Formula, Space group, System, Theory, Remark, Result
"film of Au (100) (Fm3̄m) on HgF₂ (100) (Fm3̄m), lattice match 4", -, -, r2SCAN+rVV10, -, shortest interatomic distance across the interface 2.20 angstrom; interface dipole (ID) -2.41 eV
HfO₂ (110) (Fm3̄m) on YF₃ (010) (Pnma), -, -, r2SCAN+rVV10 with HSE06 band edges, -, valence band step from the substrate to the film 3.34 eV; conduction band step from the substrate to the film -1.55 eV
SrHfO₃ (010) (Pnma) covered by Ag (100) (Fm3̄m), -, -, r2SCAN+rVV10 with HSE06 band edges, this method failed a lab check: a barrier's change between two metals on one substrate, n-type Schottky barrier 2.29 eV; p-type Schottky barrier 3.45 eV
I41/a SrMoO4(001) on F-43m BeSe(110), -, -, r2SCAN+rVV10, -, work of separation W_sep 0.597 J/m2; shortest interatomic distance across the interface 1.60 angstrom; interface dipole (ID) -1.76 eV
film of InP (110) (F4̄3m) on BaZrO₃ (110) (Pm3̄m), -, -, r2SCAN+rVV10, -, work of separation W_sep 1.24 J/m2; shortest interatomic distance across the interface 2.18 angstrom; interface dipole (ID) 1.27 eV
Ir4Zn2GaAl, P4/mmm, -, PBEsol, -, density 15.41 g/cc; energy above the convex hull of competing phases 6 meV atom⁻¹; total density of states (TDOS) at EF 0.22 per eV per atom
tetragonal double perovskite Sr₂GaSbO₆, -, -, HSE06, -, theoretical smallest valence-to-conduction band separation at the same k-point 3.24 eV
Sc6Al2O, Fm-3m, (311) surface, r2SCAN+rVV10, -, work function 3.39 eV
"MgO (100) (Fm3̄m) on MoTe₂ (0001) (P6₃/mmc), lattice match 2", -, -, r2SCAN+rVV10 with HSE06 band edges, -, valence band step from the substrate to the film -1.47 eV; conduction band step from the substrate to the film 4.02 eV
La₂Zr₂Cu₂O, I4/mmm, -, BEEF-vdW, -, E_f -0.90 eV/atom
film of PbTe (100) (Fm3̄m) on LaBr₃ (112̄0) (P6₃/m), -, -, r2SCAN+rVV10, -, work of separation W_sep 0.181 J/m2; shortest interatomic distance across the interface 3.57 angstrom; interface dipole (ID) 0.157 eV
Ni3CuBe2Zn, I4mm, -, r2SCAN, -, density 7.72 g/cc; energy above the convex hull of competing phases 27 meV atom⁻¹; E_coh 4.16 eV/atom; total density of states (TDOS) at EF 0.29 per eV per atom
Hf₃CP, Cmcm, -, r2SCAN+rVV10, -, adhesion energy per unit area on Cu(111) calculated with r2SCAN+rVV10 2.86 J/m2; r2SCAN+rVV10 interfacial energy with Cu(111) 1.14 J/m2; wetting ratio with the copper (111) surface calculated using r2SCAN with the rVV10 van der Waals correction 0.77
monolayer Sb₂Te₃/TiS₂ interface, -, -, r2SCAN+rVV10, -, rigid work of separation 0.294 J/m2; interfacial separation d_int 3.28 angstrom; contact work function 5.92 eV; vacuum level shift on adding the 2D layer -0.920 eV
"Fm-3m MgS(100) on Pcca BiGaO3(100), fit 2", -, -, r2SCAN+rVV10 with HSE06 band edges, -, valence band step from the substrate to the film 1.11 eV; conduction band step from the substrate to the film 2.00 eV
Mg2Ir2Be, P4/mbm, -, r2SCAN, -, weight gain in the first step of magnesium uptake 8.2 %
TiC on ZnS(110), -, -, r2SCAN with HSE06 band edges, this method failed a lab check: a barrier's change between two contacts on one III–V crystal; this method failed a lab check: a barrier's change between two nitrides or other such compounds on Si or Ge, n-type Schottky barrier 1.28 eV; p-type Schottky barrier 2.08 eV
Al0.1875Ga0.8125N/Al0.75Ga0.25N on Al0.1875Ga0.8125N(10−10), -, -, HSE06 + spin-orbit coupling, this method failed a lab check: barrier for holes, valence band step from the second layer to the first layer 0.429 eV
"I4/mmm In(110) on Fm-3m CdO(100), fit 2", -, -, r2SCAN+rVV10, -, shortest interatomic distance across the interface 2.39 angstrom; interface dipole (ID) 0.393 eV
"film of Ag (111) (Fm3̄m) on PbF₂ (111) (Fm3̄m), lattice match 3", -, -, r2SCAN+rVV10, this method failed a lab check: work of separation, work of separation W_sep 0.544 J/m2
Ge/GaAs₀.₄₃₇₅Sb₀.₅₆₂₅ heterojunction grown on In₀.₂₅Al₀.₁₂₅Ga₀.₆₂₅As(110), -, -, HSE06 + spin-orbit coupling, -, valence band step from the second layer to the first layer 0.0553 eV; theoretical band gap of the first layer 0.330 eV; theoretical band gap of the second layer 0.758 eV
InP (110)/Pt₂Ge interface, -, -, r2SCAN, -, interfacial energy 0.340 J/m2
film of Zn₂SnO₄ (001) (Imma) [spinel (100)] on AuI (001) (P4₂/ncm), -, -, r2SCAN+rVV10, -, work of separation W_sep 0.353 J/m2; shortest interatomic distance across the interface 3.31 angstrom; interface dipole (ID) 0.307 eV
Ta₂N₃F, C2/m, -, r2SCAN, -, K0 164 GPa
Zr₂W₃Al, P6₃/mmc, -, r2SCAN, -, K0 190 GPa
film of CuI (110) (F4̄3m) on AlInN₂ (100) (Pmc2₁) [wurtzite (11-20)], -, -, r2SCAN+rVV10, -, work of separation W_sep 0.849 J/m2; shortest interatomic distance across the interface 1.94 angstrom; interface dipole (ID) -0.115 eV
CsSc₄Zr₈N₁₅, C2/m, -, r2SCAN, -, atomic volume 15.2 Å³/atom
Xe (100) (Fm3̄m) on Ag₃AsS₃ (112̄0) (R3c), -, -, r2SCAN+rVV10 with HSE06 band edges, -, valence band step from the substrate to the film -2.86 eV; conduction band step from the substrate to the film 2.33 eV
Fm-3m ZrN(100) on Pm-3n W(100), -, -, r2SCAN+rVV10, -, work of separation W_sep 3.18 J/m2; shortest interatomic distance across the interface 2.27 angstrom; contact potential difference -3.03 eV
P41212 SiO2(001) on Pbca HfO2(001), -, -, r2SCAN+rVV10, -, work of separation W_sep 1.96 J/m2; shortest interatomic distance across the interface 1.67 angstrom; interface dipole (ID) 0.0685 eV
film of Au (100) (Fm3̄m) on In₄Sn₃O₁₂ (001) (P1̄), -, -, r2SCAN+rVV10, this method failed a lab check: work of separation, work of separation W_sep 1.12 J/m2
Re6ZnAl2, I4/mmm, -, r2SCAN, with spin-orbit coupling, energy above the convex hull of competing phases 54 meV atom⁻¹